Simulation summary

Within r²SCAN+rVV10, tetragonal Fe2Mn2Ni5Pt [P4mm, #99] (uniaxially strained by +1% along [001]) is found to have a net magnetic moment of 1.75 μB/atom.

trigonal C2HfSi [P3m1, #156] (biaxial ε∥ = -3%, (0001) plane) was studied in PET-MAD-S 1.6 (machine-learned potential), where its energy relative to the unstrained cell equals 28.57 meV/atom and its mean in-plane stress, positive in tension equals -12.43 GPa.

tetragonal SSbTh [P4/nmm, #129] was studied in r²SCAN+SOC, where its formation energy equals -1.54 eV/atom.

Within DFT-PBE, tetragonal GeSi2 [I-4m2, #119] (remark: doubtful) is found to have a mean electron effective mass of 0.27 m_e.

Mo3WSe8 [Pmm2] was studied in DFT (LDA), where its formation energy equals -0.69 eV/atom.

Within PBE+D3(BJ), monoclinic Se6Te2Ti3Zr [Pm, #6] is found to have a volume of 22.7 Å³/atom.

monoclinic Ho3Mn8Tm [Cm, #8] was studied in DFT-PBE (remark: 4f levels left out), where its computed gap between filled and empty bands at the mesh's k-points, which can be wider than the band gap (0 if under 0.1 eV) equals 0.00 eV.

A 2D slab of HfS2 (hafnium disulphide) (uniaxial ε = +2% along the shortest lattice translation) was studied in RPBE, where its electron affinity equals 4.95 eV.

HfCu [Pm-3m] was studied in DFT-r2SCAN, where its density of states within about 0.2 eV of the Fermi level equals 1.515 states/eV per atom and its mean Fermi velocity equals 2.539 10⁵ m/s.

Within PBE+D3(BJ), hexagonal S4TiZr [P-6m2, #187] is found to have a density of 3.722 g/cm³, a mean distance to the nearest neighbour of 2.505 Å, a lattice constant a of 3.432 Å, a lattice constant c of 11.69 Å and a mean distance from the Zr site to its 6 nearest neighbours of 2.543 Å.

tetragonal N2PbTi [P4/nmm, #129] was studied in DFT-HSE06, where its computed band gap equals 0.91 eV.

hexagonal SnTe (tin(II) telluride) [P6_3/mmc, #194] (relaxed from the NiAs structure type) was studied in MS2, where its density of states within about 0.2 eV of the Fermi level equals 0.188 states/eV per atom and its mean Fermi velocity equals 6.144 10⁵ m/s.

Within PW91, tetragonal Ba2HfNbO6 [P4/mmm, #123] (under 8 GPa) is found to have a volume of 13.8 Å³/atom.

trigonal GaInN3Sc [P3m1, #156] ((10-10)-plane biaxial strain: -2.4%, cell clamped out of plane) was studied in DFT-PBE, where its energy relative to the unstrained cell equals 19.46 meV/atom and its mean in-plane stress, positive in tension equals -11.96 GPa.

AlN (aluminum nitride) (biaxial ε∥ = -1.5%, (0001) plane) was studied in HSE06@PBE, where its computed band gap equals 5.72 eV. As measured, unstrained AlN (adamantine, P63mc) has a band gap of 6.2 eV (300 K).

Within DFT (LDA), cubic germanium monosulfide [Fm-3m, #225] is found to have a formation energy of -0.37 eV/atom. As measured, GeS (orthorhombic, Pnma) has a formation enthalpy of -69 kJ/mol.